Simulation summary

GaAl2As3 in #119
functional: PBEsol on HSE06 bands + SOC
basal-plane hole mobility at room temperature: 246.7 cm² V⁻¹ s⁻¹
out-of-plane (c-axis) hole mobility at room temperature: 245.8 cm² V⁻¹ s⁻¹
hole mobility parallel to the applied stress at room temperature: 245.8 cm² V⁻¹ s⁻¹
mean hole mobility transverse to the applied stress at room temperature: 246.7 cm² V⁻¹ s⁻¹

InS in #166
functional: PBEsol on HSE06 bands + SOC
remark: doubtful
basal-plane hole mobility at room temperature: 22.58 cm² V⁻¹ s⁻¹
out-of-plane (c-axis) hole mobility at room temperature: 177.0 cm² V⁻¹ s⁻¹
μh (strain-plane average, 300 K): 22.58 cm² V⁻¹ s⁻¹
300 K hole mobility in the direction normal to the strained plane: 177.0 cm² V⁻¹ s⁻¹

MgZnSe2 in #156
functional: PBEsol on HSE06 bands + SOC
basal-plane hole mobility at room temperature: 39.03 cm² V⁻¹ s⁻¹
out-of-plane (c-axis) hole mobility at room temperature: 18.61 cm² V⁻¹ s⁻¹
hole mobility parallel to the applied stress at room temperature: 18.61 cm² V⁻¹ s⁻¹
mean hole mobility transverse to the applied stress at room temperature: 39.03 cm² V⁻¹ s⁻¹

Zn2STe in #156
functional: PBEsol on HSE06 bands + SOC
basal-plane hole mobility at room temperature: 187.4 cm² V⁻¹ s⁻¹
out-of-plane (c-axis) hole mobility at room temperature: 26.85 cm² V⁻¹ s⁻¹
hole mobility parallel to the applied stress at room temperature: 26.85 cm² V⁻¹ s⁻¹
mean hole mobility transverse to the applied stress at room temperature: 187.4 cm² V⁻¹ s⁻¹

InGa2P3 in #119
functional: PBEsol on HSE06 bands + SOC
basal-plane hole mobility at room temperature: 288.2 cm² V⁻¹ s⁻¹
out-of-plane (c-axis) hole mobility at room temperature: 243.0 cm² V⁻¹ s⁻¹
μh (strain-plane average, 300 K): 288.2 cm² V⁻¹ s⁻¹
300 K hole mobility in the direction normal to the strained plane: 243.0 cm² V⁻¹ s⁻¹

w-BN in #186
functional: PBEsol on HSE06 bands + SOC
basal-plane hole mobility at room temperature: 564.3 cm² V⁻¹ s⁻¹
out-of-plane (c-axis) hole mobility at room temperature: 350.4 cm² V⁻¹ s⁻¹
hole mobility parallel to the applied stress at room temperature: 564.3 cm² V⁻¹ s⁻¹
mean hole mobility transverse to the applied stress at room temperature: 457.3 cm² V⁻¹ s⁻¹
experimental value: BN (cubic, F-43m): hole mobility 500 cm²/(V s) (300 K), hole mobility 500 cm²/(V s) (5e+18 carriers per cm³, Hall mobility, p-type)

InGaAl2N4 in #166
functional: PBEsol on HSE06 bands + SOC
basal-plane hole mobility at room temperature: 37.01 cm² V⁻¹ s⁻¹
out-of-plane (c-axis) hole mobility at room temperature: 86.80 cm² V⁻¹ s⁻¹
μh (strain-plane average, 300 K): 37.01 cm² V⁻¹ s⁻¹
300 K hole mobility in the direction normal to the strained plane: 86.80 cm² V⁻¹ s⁻¹

ZnGeN2 in #166
functional: PBEsol on HSE06 bands + SOC
remark: doubtful
basal-plane hole mobility at room temperature: 52.66 cm² V⁻¹ s⁻¹
out-of-plane (c-axis) hole mobility at room temperature: 91.92 cm² V⁻¹ s⁻¹
μh (strain-plane average, 300 K): 72.29 cm² V⁻¹ s⁻¹
300 K hole mobility in the direction normal to the strained plane: 52.66 cm² V⁻¹ s⁻¹

ZnTiN2 in #122
functional: PBEsol on HSE06 bands + SOC
basal-plane hole mobility at room temperature: 79.41 cm² V⁻¹ s⁻¹
out-of-plane (c-axis) hole mobility at room temperature: 64.72 cm² V⁻¹ s⁻¹
μh (strain-plane average, 300 K): 79.41 cm² V⁻¹ s⁻¹
300 K hole mobility in the direction normal to the strained plane: 64.72 cm² V⁻¹ s⁻¹

NiAs-type MgSe
functional: PBEsol on HSE06 bands + SOC
basal-plane hole mobility at room temperature: 24.41 cm² V⁻¹ s⁻¹
out-of-plane (c-axis) hole mobility at room temperature: 10.37 cm² V⁻¹ s⁻¹
μh (strain-plane average, 300 K): 24.41 cm² V⁻¹ s⁻¹
300 K hole mobility in the direction normal to the strained plane: 10.37 cm² V⁻¹ s⁻¹

ZnSiN2 in #156
functional: PBEsol on HSE06 bands + SOC
basal-plane hole mobility at room temperature: 40.44 cm² V⁻¹ s⁻¹
out-of-plane (c-axis) hole mobility at room temperature: 11.57 cm² V⁻¹ s⁻¹
hole mobility parallel to the applied stress at room temperature: 40.44 cm² V⁻¹ s⁻¹
mean hole mobility transverse to the applied stress at room temperature: 26.00 cm² V⁻¹ s⁻¹

wurtzite MgTe
functional: PBEsol on HSE06 bands + SOC
basal-plane hole mobility at room temperature: 26.75 cm² V⁻¹ s⁻¹
out-of-plane (c-axis) hole mobility at room temperature: 30.55 cm² V⁻¹ s⁻¹
μh (strain-plane average, 300 K): 26.75 cm² V⁻¹ s⁻¹
300 K hole mobility in the direction normal to the strained plane: 30.55 cm² V⁻¹ s⁻¹

MgGeN2 in #122
functional: PBEsol on HSE06 bands + SOC
basal-plane hole mobility at room temperature: 43.74 cm² V⁻¹ s⁻¹
out-of-plane (c-axis) hole mobility at room temperature: 79.63 cm² V⁻¹ s⁻¹
μh (strain-plane average, 300 K): 61.69 cm² V⁻¹ s⁻¹
300 K hole mobility in the direction normal to the strained plane: 43.74 cm² V⁻¹ s⁻¹

InGa2N3 in #156
functional: PBEsol on HSE06 bands + SOC
basal-plane hole mobility at room temperature: 69.82 cm² V⁻¹ s⁻¹
out-of-plane (c-axis) hole mobility at room temperature: 12.69 cm² V⁻¹ s⁻¹
μh (strain-plane average, 300 K): 69.82 cm² V⁻¹ s⁻¹
300 K hole mobility in the direction normal to the strained plane: 12.69 cm² V⁻¹ s⁻¹

GaAlB2N4 in #160
functional: PBEsol on HSE06 bands + SOC
basal-plane hole mobility at room temperature: 42.01 cm² V⁻¹ s⁻¹
out-of-plane (c-axis) hole mobility at room temperature: 2.331 cm² V⁻¹ s⁻¹
μh (strain-plane average, 300 K): 42.01 cm² V⁻¹ s⁻¹
300 K hole mobility in the direction normal to the strained plane: 2.331 cm² V⁻¹ s⁻¹

tetragonal SiS2
functional: PBEsol on HSE06 bands + SOC
basal-plane hole mobility at room temperature: 23.18 cm² V⁻¹ s⁻¹
out-of-plane (c-axis) hole mobility at room temperature: 22.95 cm² V⁻¹ s⁻¹
hole mobility parallel to the applied stress at room temperature: 22.95 cm² V⁻¹ s⁻¹
mean hole mobility transverse to the applied stress at room temperature: 23.18 cm² V⁻¹ s⁻¹

ScGaAl2N4 in #160
functional: PBEsol on HSE06 bands + SOC
basal-plane hole mobility at room temperature: 33.66 cm² V⁻¹ s⁻¹
out-of-plane (c-axis) hole mobility at room temperature: 0.288 cm² V⁻¹ s⁻¹
μh (strain-plane average, 300 K): 33.66 cm² V⁻¹ s⁻¹
300 K hole mobility in the direction normal to the strained plane: 0.288 cm² V⁻¹ s⁻¹

Al3PAs2 in P3m1
functional: PBEsol on HSE06 bands + SOC
basal-plane hole mobility at room temperature: 317.6 cm² V⁻¹ s⁻¹
out-of-plane (c-axis) hole mobility at room temperature: 71.36 cm² V⁻¹ s⁻¹
μh (strain-plane average, 300 K): 317.6 cm² V⁻¹ s⁻¹
300 K hole mobility in the direction normal to the strained plane: 71.36 cm² V⁻¹ s⁻¹

SnSi2Ge3 in #119
functional: PBEsol on HSE06 bands + SOC
basal-plane hole mobility at room temperature: 4355 cm² V⁻¹ s⁻¹
out-of-plane (c-axis) hole mobility at room temperature: 3548 cm² V⁻¹ s⁻¹
hole mobility parallel to the applied stress at room temperature: 3548 cm² V⁻¹ s⁻¹
mean hole mobility transverse to the applied stress at room temperature: 4355 cm² V⁻¹ s⁻¹

WMoS3Se in #156
functional: PBEsol on HSE06 bands + SOC
basal-plane hole mobility at room temperature: 404.0 cm² V⁻¹ s⁻¹
out-of-plane (c-axis) hole mobility at room temperature: 192.9 cm² V⁻¹ s⁻¹
hole mobility parallel to the applied stress at room temperature: 192.9 cm² V⁻¹ s⁻¹
mean hole mobility transverse to the applied stress at room temperature: 404.0 cm² V⁻¹ s⁻¹